DFT results

formula  symmetry  case  functional  remark  result
a-ZrO$_{2}$ on a-Al$_{2}$O$_{3}$  -  O atom (bonded to 1 Al at 1.84 Å and 3 Zr at 2.06 to 2.65 Å; 2.4 Å from the defect's centre; 0.6 Å into the amorphous ZrO2 from the interface) at an O vacancy (charge 0; 1.7 Å into the amorphous ZrO2 from the interface) in a stack  r2SCAN ΔSCF on HSE06 geometries  atoms' shifts narrowly missed their lab check; one small model of the interface  O 1s chemical shift relative to the same atom in the absence of the defect -0.08 eV
Si(100)-(2×1), with one F on each dimer atom  -  O atom (in C7H5CoO2; bonded to C) of reacted CoCp(CO)2 (inserted into a surface Si-Si bond), coverage 0.85 per nm²  HSE06 ΔSCF on r2SCAN+rVV10 geometries  not checked against measurements; other products may be lower  core-level O 1s binding-energy shift (relative to O bonded to C in gaseous CoCp(CO)2) -0.26 eV
amorphous In-Ga-Zn-O (In:Ga:Zn = 2:1:3)  -  hydroxyl's O at interstitial H (charge +1)  r2SCAN ΔSCF  a learned potential made the glass; without the cell's charged background, about 0.2 eV higher per unit of positive charge; some sites include a lasting rearrangement of the glass  average O 1s binding energy shift of 8 sites with respect to the O average in the defect-free film 1.35 eV; E$_{b}$(O 1s, lowest of 8 sites) − E$_{b}$(O 1s, defect-free film mean) 0.87 eV; O 1s chemical shift with respect to the average O 1s binding energy in the defect-free film, highest of 8 sites 2.23 eV
wurtzite ZnO  P63mc  S on O's site next to Sn on Zn's site, charge +2, atom: O with 1 Sn at 2.01 Å and 3 Zn at 2.03 to 2.07 Å, 2.0 Å from the defect  HSE06 ΔSCF on r2SCAN geometries  such values missed their lab check  binding-energy shift of the O 1s photoemission peak from its position in the defect-free material 1.40 eV
rutile GeO$_{2}$  P4$_{2}$/mnm  germanium-site aluminum adjacent to the oxygen vacancy, charge +1, atom: O with 2 Ge at 1.80 to 2.04 Å and 1 Al at 1.83 Å, 1.8 Å from the defect  HSE06 ΔSCF on r2SCAN geometries  such values missed their lab check  binding-energy shift of the O 1s photoemission peak from its position in the defect-free material 0.48 eV
non-crystalline InGaZnO$_{4}$  -  O atom (neighbours Ga at 1.85 Å (which has 4 O), In at 2.19 Å (6 O), In at 2.23 Å (6 O), In at 2.63 Å (6 O); 3.93 Å from the defect) at an O vacancy (charge +2; the missing O was bonded to 2 Ga and 1 Zn; nearest metals Ga at 2.3 Å, Zn at 2.4 Å, Ga at 2.4 Å, Ga at 3.1 Å and In at 3.5 Å)  r2SCAN ΔSCF  not checked against measurements; a learned potential made the glass; without the cell's charged background, about 0.2 eV higher per unit of positive charge  O 1s core-level binding energy shift relative to the O average in the defect-free film -0.10 eV
clean Mo(110)  -  O atom (bonded to C and Si) of intact adsorbed Si(OEt)4, surface coverage 0.89 nm⁻²  r2SCAN ΔSCF on r2SCAN+rVV10 geometries  not checked against measurements; partly dissociated, with a bond stretched by over 18%; the hole is probably overscreened in this small cell  core-level O 1s binding-energy shift (relative to O bonded to C and Si in gaseous Si(OEt)4, after adding the adsorbate-free surface's work function) -0.70 eV; final-state (screening) part of the O 1s shift (relative to O bonded to C and Si in gaseous Si(OEt)4, after adding the adsorbate-free surface's work function) -1.92 eV
rutile SnO$_{2}$  -  oxygen-site nitrogen, charge -1, atom: O with 3 Sn at 2.01 to 2.10 Å, 2.7 Å from the defect  PBEsol ΔSCF on r2SCAN geometries  such values missed their lab check  binding-energy shift of the O 1s photoemission peak from its position in the defect-free material -0.72 eV